First-principles data

PBE run on gold in Im-3m, No. 229 finished: mean magnitude of the group velocity on the Fermi surface = 13.72 10⁵ m/s, elastic stiffness constant C11 = 135.0 GPa, elastic stiffness constant C12 = 146.6 GPa, elastic stiffness constant C44 = 57.77 GPa
PBEsol run on YAgOTe in R3m, No. 160 finished: mean magnitude of the group velocity on the Fermi surface = 2.496 10⁵ m/s
PBE run on hafnium(III) nitride in P63/mmc, No. 194, external pressure of 5 GPa (remark: doubtful) finished: mean magnitude of the group velocity on the Fermi surface = 5.111 10⁵ m/s
PBEsol run on LaIn3 in Pm-3m, No. 221 (remark: doubtful) finished: mean magnitude of the group velocity on the Fermi surface = 5.798 10⁵ m/s